DFT results

We ran PBE+D3(BJ) on VReSTe3 [P3m1] (at a pressure of 3 GPa) and found that its V/N is 20.0 Å^3/atom.
We ran MACE-MPA-0 (machine-learned potential) on Mg4GeSiO8 [F-43m] (remark: without LO-TO splitting) and found that its highest optical phonon frequency at Γ is 745 cm-1.
When TiGeSi [C2/c] is calculated with WC, the V/N is 14.8 Å^3/atom.
When InGaAlP3 [Cm] is calculated with mBJ, the computed VBM–CBM gap is 1.91 eV.
When ScInGa2O6 [R3] ((0001) biaxial strain, ε = +2.4%) is calculated with DFT (PBE), the ε_s is 20.0.
We ran DFT-LDA on Ga2SbBi [P4mm] and found that its V/N is 24.9 Å^3/atom.
When YSc2In2N5 [I4/mmm] is calculated with DFT (PBEsol), the computed VBM–CBM gap is 0.30 eV.
We ran DFT (PBE) on Hf2ZrNbO8 [Pmm2] (+1% biaxial strain in the (001) plane) and found that its total energy per atom referenced to zero strain is 3.660 meV atom⁻¹ and its direction-averaged in-plane stress σ_ip (positive for tension) is 5.454 GPa.
We ran PET-MAD-S 1.6 (machine-learned potential) on InBPSb [Pmm2] (remark: without LO-TO splitting) and found that its highest optical phonon frequency at Γ is 747 cm-1.
When Tl2SbBi [P4/mmm] (at a pressure of 6 GPa) is calculated with PBE+D3(BJ), the lowest zone-center optical phonon frequency (negative if imaginary) is 41.52 cm-1.
We ran DFT (PBE) on Mo4S4SeTe3 [Pm] (remark: doubtful: it includes the strain energy of another functional's geometry) and found that its E_f is -0.62 eV atom⁻¹.
When Ga2AlN3 [Cmc21] (-2.4% biaxial strain in the (001) plane, other dimensions held) is calculated with DFT-LDA, the harmonic mean of the directional hole effective masses is 0.615 m_e.